First-principles data

Formula & Space group & Method & Calculated lowest direct bandgap [eV] & Directionally averaged hole effective mass (harmonic mean) [mₑ] \\
\hline
InGa6Sb7 & R3 & DFT-HSE06 & 0.632 & 0.074 \\